| Compound | Symmetry | Theory | Remark | Enthalpy of formation [eV atom⁻¹] |
|---|---|---|---|---|
| AlInSrTe₄ | P4/nbm | TM | doubtful: it includes the strain energy of another functional's geometry | -0.81 |
| Mg₅Ag | P6̄2m | rVV10 | - | -0.07 |
| AlZn₂AgO₄ | I4̄2m | PBEsol | - | -1.63 |
| TiCs₂Br₄Cl₂ | I4/mmm | r²SCAN+rVV10 | - | -2.06 |
| CdPdScBa | R3m | r2SCAN | - | -0.40 |
| Al₃GaBAs₅ | R3m | HSE06 | - | -0.35 |
| Ni₅AgPtFe | P4/mmm | PBEsol | - | 0.06 |
| RuPdP | F-43m | PET-OMAD-S (machine-learned potential) | - | -0.53 |
| GaZn₂Ru | P6₃/mmc | PBEsol | - | -0.09 |
| Na2HOCl | P4mm | HSE06+D3(BJ) | - | -1.69 |
| Cu₆AgIr | P4/mmm | r²SCAN+SOC | - | 0.10 |
| AlAsGeSe | P3m1 | optB88-vdW | - | -0.47 |
| MoNbTiSi₅ | P4/mmm | LDA | doubtful: it includes the strain energy of another functional's geometry | -0.08 |
| InYP₂O₈ | I4̄m2 | LDA | - | -2.88 |
| CsRbBr₂ | R3̄m | PBEsol | - | -1.88 |
| Ti2InN | R3m | r2SCAN | - | -1.19 |